Within r²SCAN+rVV10, LiZrPt2 (Fm-3m) (at 2 GPa) is found to have a density of states within about 0.2 eV of the Fermi level of 0.438 states/eV per atom and a mean Fermi velocity of 8.148 10⁵ m/s.